Calculated properties

Compound & Space group & Case & Method & Remark & Isotropic hyperfine interaction with the ²⁹Si nucleus [MHz] & Anisotropic ²⁹Si hyperfine constant b (A∥ = a + 2b) [MHz] \\
\hline
diamond cubic elemental silicon & - & substitutional Ge atom paired with the Si self-interstitial, charge +1, spin 1/2, about Cs symmetry, nucleus: Si with 6 Si at 2.41 to 2.53 Å, part of the defect and with the most spin & r²SCAN on HSE06 geometries & this charge is never the stable one; the isotropic part lacks core polarization & -79.6 & -28.4 \\
4H-SiC & P63mc & Ti on Si's site next to a vacancy of C, 4H polytype, charge -1, spin 1/2, on the hexagonal site of C and the quasi-cubic site of Si, about Cs symmetry, nucleus: Si with 4 C at 1.88 to 1.89 Å, 5.18 Å from the atom with the most spin, mean of 2 alike & r²SCAN on HSE06 geometries & the isotropic part lacks core polarization & -31.5 & -3.34 \\
beta-trisilicon tetranitride & P63/m, #176 & N self-interstitial, charge -2, spin 1/2, about C1 symmetry, nucleus: Si with 4 N at 1.70 to 1.76 Å, 2.89 Å from the atom with the most spin & r²SCAN on HSE06 geometries & this charge is never the stable one; the isotropic part lacks core polarization & 6.85 & -0.55 \\
α-quartz silicon(IV) oxide & P3221, #154 & Fe in an interstitial position, charge +1, spin 3/2, about C2 symmetry, nucleus: Si with 4 O at 1.60 to 1.65 Å, 3.25 Å from the atom with the most spin, mean of 2 alike & DD-PBE0 on HSE06 geometries & the isotropic part lacks core polarization & -0.08 & -0.44 \\
sinoite (disilicon dinitride oxide) & - & F-on-O substitution paired with the N vacancy, charge +1, spin 1/2, about C1 symmetry, nucleus: Si with 1 O at 1.62 Å and 3 N at 1.71 to 1.72 Å, 2.92 Å from the atom with the most spin & r²SCAN on HSE06 geometries & this charge is never the stable one; the isotropic part lacks core polarization & -21.0 & -1.86 \\
zinc-blende SiGe & F-43m & vacancy of Si next to interstitial H, an ordered alloy, charge -1, spin 1, about C3v symmetry, nucleus: Si with 4 Ge at 2.40 Å, 6.14 Å from the atom with the most spin, mean of 3 alike & HSE06 & the isotropic part lacks core polarization & -4.07 & -0.67 \\